When defect antifluorite FeLi5O4 is calculated with r2SCAN+U, the Bader volume averaged over Li sites is 3.0 Å3, the Bader volume averaged over Fe sites is 10.0 Å3 and the Bader volume averaged over O sites is 17.6 Å3.

When NiSnTaO6 [P42nm] is calculated with r2SCAN+U, the Bader volume averaged over Ni sites is 7.7 Å3, the Bader volume averaged over Sn sites is 9.8 Å3, the Bader volume averaged over Ta sites is 9.0 Å3 and the Bader volume averaged over O sites is 12.4 Å3.